Simulation summary

Compound & Case & Method & Remark & Mean bond length ⟨r⟩ of the stretching bonds [Å] \\
\hline
Q³ α-cristobalite SiO2(101) surface (4.9 SiOH nm⁻²) & band of the Si-O stretch of OH bonded to Hf and Si (mixed with the motion of the slab's own bonds; bend of OH bonded to Si; 2 modes per cell) at the reacting site after the step O-HfCl3* + N2H4 → O-HfCl2(NHNH2)* + HCl (earlier: HfCl4 binds at O-H and loses Cl as HCl), slab model with a cell area of 1.6 nm² & rev-vdW-DF2 & the product may have lower forms & 1.684 \\